Compound & Symmetry & Functional & Result \\
\hline
CaMg$_6$Zn$_6$ & P6/mmm & r²SCAN & unscreened Drude ħω_p 5.29 eV; minimum principal-axis bare plasma energy ħω_p,min 4.91 eV; lowest plasmon energy ħω_pl 11.48 eV; plasmonic FOM (−Re ε/Im ε) at 633 nm 1.0; solar absorptance of an opaque sample 21 %; T$_{lum}$ (film thickness 10 nm) 15 % \\
ScRuGa$_2$ & P2$_1$/m & r²SCAN & unscreened Drude ħω_p 3.53 eV; minimum principal-axis bare plasma energy ħω_p,min 3.17 eV; lowest plasmon energy ħω_pl 16.94 eV; solar absorptance of an opaque sample 46 %; T$_{lum}$ (film thickness 10 nm) 23 %; width of the photon-energy range with hyperbolic dispersion 0.00 eV \\
Pd3Au2Sn2 & C2/m & r²SCAN & unscreened Drude ħω_p 6.00 eV; minimum principal-axis bare plasma energy ħω_p,min 4.84 eV; plasmonic FOM (−Re ε/Im ε) at 633 nm 0.48; solar absorptance of an opaque sample 33 %; T$_{lum}$ (film thickness 10 nm) 29 %; width of the photon-energy range with hyperbolic dispersion 0.00 eV \\
Sn$_5$Sb$_4$As & I4/mmm & r2SCAN+rVV10 & unscreened Drude ħω_p 7.68 eV; minimum principal-axis bare plasma energy ħω_p,min 7.55 eV; lowest plasmon energy ħω_pl 14.99 eV; plasmonic FOM (−Re ε/Im ε) at 633 nm 1.2; solar absorptance of an opaque sample 18 %; T$_{lum}$ (film thickness 10 nm) 12 % \\
SrPdCu & Imma & r²SCAN & unscreened Drude ħω_p 3.70 eV; minimum principal-axis bare plasma energy ħω_p,min 3.60 eV; lowest plasmon energy ħω_pl 7.90 eV; plasmonic FOM (−Re ε/Im ε) at 633 nm 0.18; solar absorptance of an opaque sample 40 %; T$_{lum}$ (film thickness 10 nm) 31 % \\
Y2Ti2Ge2N & I4/mmm & r²SCAN & unscreened Drude ħω_p 2.81 eV; minimum principal-axis bare plasma energy ħω_p,min 2.42 eV; lowest plasmon energy ħω_pl 16.18 eV; solar absorptance of an opaque sample 51 %; T$_{lum}$ (film thickness 10 nm) 26 %; width of the photon-energy range with hyperbolic dispersion 0.00 eV \\
LaPdCuIn & R3m & r²SCAN & unscreened Drude ħω_p 4.80 eV; minimum principal-axis bare plasma energy ħω_p,min 2.97 eV; lowest plasmon energy ħω_pl 11.64 eV; plasmonic FOM (−Re ε/Im ε) at 633 nm 0.30; solar absorptance of an opaque sample 41 %; T$_{lum}$ (film thickness 10 nm) 42 % \\
PdAgZn$_2$ & P2/m & r²SCAN & unscreened Drude ħω_p 7.55 eV; minimum principal-axis bare plasma energy ħω_p,min 6.95 eV; plasmonic FOM (−Re ε/Im ε) at 633 nm 3.0; solar absorptance of an opaque sample 20 %; T$_{lum}$ (film thickness 10 nm) 52 %; width of the photon-energy range with hyperbolic dispersion 0.00 eV \\
Sc3Ni4As4 & Immm & r²SCAN & unscreened Drude ħω_p 2.70 eV; minimum principal-axis bare plasma energy ħω_p,min 2.03 eV; lowest plasmon energy ħω_pl 18.71 eV; solar absorptance of an opaque sample 50 %; T$_{lum}$ (film thickness 10 nm) 26 %; width of the photon-energy range with hyperbolic dispersion 0.00 eV \\
Ti$_5$Nb$_5$Ge$_6$ & Amm2 & r²SCAN & unscreened Drude ħω_p 2.39 eV; minimum principal-axis bare plasma energy ħω_p,min 1.69 eV; lowest plasmon energy ħω_pl 19.52 eV; solar absorptance of an opaque sample 45 %; T$_{lum}$ (film thickness 10 nm) 21 %; width of the photon-energy range with hyperbolic dispersion 0.00 eV \\
NbRu$_2$Pd & P4/mmm & r²SCAN & unscreened Drude ħω_p 6.28 eV; minimum principal-axis bare plasma energy ħω_p,min 5.89 eV; lowest plasmon energy ħω_pl 9.82 eV; solar absorptance of an opaque sample 33 %; T$_{lum}$ (film thickness 10 nm) 8 %; width of the photon-energy range with hyperbolic dispersion 0.00 eV \\
CaAu$_6$Al$_3$ & P1 & r²SCAN & unscreened Drude ħω_p 4.38 eV; minimum principal-axis bare plasma energy ħω_p,min 4.18 eV; plasmonic FOM (−Re ε/Im ε) at 633 nm 0.89; solar absorptance of an opaque sample 28 %; T$_{lum}$ (film thickness 10 nm) 26 %; width of the photon-energy range with hyperbolic dispersion 0.00 eV \\
ZrRu$_3$B & Pm$\bar{3}$m & r²SCAN & unscreened Drude ħω_p 4.57 eV; lowest plasmon energy ħω_pl 13.88 eV; solar absorptance of an opaque sample 50 %; T$_{lum}$ (film thickness 10 nm) 25 %; mean ε2 over 800–2500 nm (interband only, no Drude term) 20 \\
LaPdAl$_4$ & Pmma & r²SCAN & unscreened Drude ħω_p 3.01 eV; minimum principal-axis bare plasma energy ħω_p,min 2.59 eV; lowest plasmon energy ħω_pl 14.28 eV; solar absorptance of an opaque sample 40 %; T$_{lum}$ (film thickness 10 nm) 15 %; width of the photon-energy range with hyperbolic dispersion 0.00 eV \\
Lu3Cu4Ge4 & Immm & r²SCAN & unscreened Drude ħω_p 3.31 eV; minimum principal-axis bare plasma energy ħω_p,min 2.65 eV; lowest plasmon energy ħω_pl 16.31 eV; solar absorptance of an opaque sample 51 %; T$_{lum}$ (film thickness 10 nm) 26 %; width of the photon-energy range with hyperbolic dispersion 0.00 eV \\
Au$_3$GeSb & C2/m & r²SCAN & unscreened Drude ħω_p 4.45 eV; minimum principal-axis bare plasma energy ħω_p,min 3.50 eV; lowest plasmon energy ħω_pl 11.99 eV; plasmonic FOM (−Re ε/Im ε) at 633 nm 0.34; solar absorptance of an opaque sample 34 %; T$_{lum}$ (film thickness 10 nm) 18 % \\
FeAl$_3$Si$_2$ & I4cm & r²SCAN & unscreened Drude ħω_p 1.98 eV; minimum principal-axis bare plasma energy ħω_p,min 1.53 eV; lowest plasmon energy ħω_pl 18.95 eV; solar absorptance of an opaque sample 47 %; T$_{lum}$ (film thickness 10 nm) 16 %; width of the photon-energy range with hyperbolic dispersion 0.00 eV \\
Ag8Zn4In & C2/m & r²SCAN & unscreened Drude ħω_p 7.60 eV; minimum principal-axis bare plasma energy ħω_p,min 7.07 eV; lowest plasmon energy ħω_pl 8.49 eV; plasmonic FOM (−Re ε/Im ε) at 633 nm 1.3; solar absorptance of an opaque sample 18 %; T$_{lum}$ (film thickness 10 nm) 29 % \\
ZrAl$_7$ & Fm$\bar{3}$m & r²SCAN & unscreened Drude ħω_p 6.61 eV; lowest plasmon energy ħω_pl 16.17 eV; plasmonic FOM (−Re ε/Im ε) at 633 nm 1.2; solar absorptance of an opaque sample 22 %; T$_{lum}$ (film thickness 10 nm) 20 %; mean ε2 over 800–2500 nm (interband only, no Drude term) 71 \\
Y$_2$PtZn$_5$ & Cmcm & r²SCAN & unscreened Drude ħω_p 3.83 eV; minimum principal-axis bare plasma energy ħω_p,min 2.73 eV; lowest plasmon energy ħω_pl 13.11 eV; plasmonic FOM (−Re ε/Im ε) at 633 nm 1.1; solar absorptance of an opaque sample 30 %; T$_{lum}$ (film thickness 10 nm) 34 % \\
CaMgIn & Pnma & r²SCAN & unscreened Drude ħω_p 3.50 eV; minimum principal-axis bare plasma energy ħω_p,min 3.26 eV; lowest plasmon energy ħω_pl 10.99 eV; plasmonic FOM (−Re ε/Im ε) at 633 nm 0.46; solar absorptance of an opaque sample 38 %; T$_{lum}$ (film thickness 10 nm) 27 % \\
MgHf3Ni8 & R3m & r²SCAN & unscreened Drude ħω_p 2.61 eV; lowest plasmon energy ħω_pl 15.65 eV; plasmonic FOM (−Re ε/Im ε) at 633 nm 0.40; solar absorptance of an opaque sample 35 %; T$_{lum}$ (film thickness 10 nm) 20 %; width of the photon-energy range with hyperbolic dispersion 0.00 eV \\
Au3ZnGa2 & Pmmn & r²SCAN & unscreened Drude ħω_p 5.94 eV; minimum principal-axis bare plasma energy ħω_p,min 5.82 eV; lowest plasmon energy ħω_pl 11.23 eV; plasmonic FOM (−Re ε/Im ε) at 633 nm 0.40; solar absorptance of an opaque sample 29 %; T$_{lum}$ (film thickness 10 nm) 14 % \\
InGa$_4$Sn & P6/mmm & r²SCAN & unscreened Drude ħω_p 8.11 eV; minimum principal-axis bare plasma energy ħω_p,min 7.36 eV; lowest plasmon energy ħω_pl 13.04 eV; plasmonic FOM (−Re ε/Im ε) at 633 nm 0.61; solar absorptance of an opaque sample 21 %; T$_{lum}$ (film thickness 10 nm) 10 % \\
Y$_2$ScCu$_3$Ga$_4$ & P$\bar{4}$m2 & r²SCAN & unscreened Drude ħω_p 4.08 eV; minimum principal-axis bare plasma energy ħω_p,min 1.92 eV; lowest plasmon energy ħω_pl 13.88 eV; plasmonic FOM (−Re ε/Im ε) at 633 nm 0.35; solar absorptance of an opaque sample 39 %; T$_{lum}$ (film thickness 10 nm) 30 % \\
Nb2IrS6 & C2/m & r2SCAN+rVV10 & unscreened Drude ħω_p 2.15 eV; minimum principal-axis bare plasma energy ħω_p,min 0.32 eV; lowest plasmon energy ħω_pl 21.62 eV; interband transition threshold 0.34 eV; solar absorptance of an opaque sample 66 %; T$_{lum}$ (film thickness 10 nm) 47 % \\
CoNi$_2$Al$_3$ & P4/mmm & r²SCAN & unscreened Drude ħω_p 6.18 eV; minimum principal-axis bare plasma energy ħω_p,min 5.26 eV; lowest plasmon energy ħω_pl 18.35 eV; solar absorptance of an opaque sample 42 %; T$_{lum}$ (film thickness 10 nm) 42 %; width of the photon-energy range with hyperbolic dispersion 0.00 eV \\
Ti$_4$Al$_3$ & P6/mmm & r²SCAN & unscreened Drude ħω_p 3.51 eV; minimum principal-axis bare plasma energy ħω_p,min 2.97 eV; lowest plasmon energy ħω_pl 17.09 eV; plasmonic FOM (−Re ε/Im ε) at 633 nm 0.20; solar absorptance of an opaque sample 39 %; T$_{lum}$ (film thickness 10 nm) 23 % \\
Sr3Ag3Zn8 & Immm & r²SCAN & unscreened Drude ħω_p 4.47 eV; minimum principal-axis bare plasma energy ħω_p,min 3.95 eV; lowest plasmon energy ħω_pl 10.35 eV; plasmonic FOM (−Re ε/Im ε) at 633 nm 1.1; solar absorptance of an opaque sample 27 %; T$_{lum}$ (film thickness 10 nm) 31 % \\
CoZn2Si & P63/mmc & r²SCAN & unscreened Drude ħω_p 5.18 eV; minimum principal-axis bare plasma energy ħω_p,min 2.51 eV; lowest plasmon energy ħω_pl 17.56 eV; solar absorptance of an opaque sample 49 %; T$_{lum}$ (film thickness 10 nm) 29 %; width of the photon-energy range with hyperbolic dispersion 0.29 eV \\
SrPd$_3$Ge$_2$ & Imma & r²SCAN & unscreened Drude ħω_p 3.40 eV; minimum principal-axis bare plasma energy ħω_p,min 2.87 eV; lowest plasmon energy ħω_pl 13.42 eV; solar absorptance of an opaque sample 46 %; T$_{lum}$ (film thickness 10 nm) 28 %; width of the photon-energy range with hyperbolic dispersion 0.00 eV \\
La$_7$Ga$_3$N$_2$ & Cmmm & r²SCAN & unscreened Drude ħω_p 2.55 eV; lowest plasmon energy ħω_pl 11.40 eV; plasmonic FOM (−Re ε/Im ε) at 633 nm 0.24; solar absorptance of an opaque sample 43 %; T$_{lum}$ (film thickness 10 nm) 29 %; width of the photon-energy range with hyperbolic dispersion 0.00 eV \\